PBE+D3(BJ) gives an isolated sheet of SSeV (2L, parallel, top-layer Se over bottom-layer V) (remark: doubtful) an interlayer binding energy of the bilayer of 0.593 J/m².